PET-OMat-S (machine-learned potential) predicts that V3Se (Pm-3n) has a volume of 13.2 Å³/atom. PET-OMat-S (machine-learned potential) predicts that Y3RhPd2Sn3 (P-62m) has a volume of 21.7 Å³/atom. DFT (PBEsol) predicts that Nb4InB2P (P-6m2) has a volume of 15.0 Å³/atom. DFT (PBEsol) predicts that LaPdSi (I4_1md) has a volume of 21.7 Å³/atom.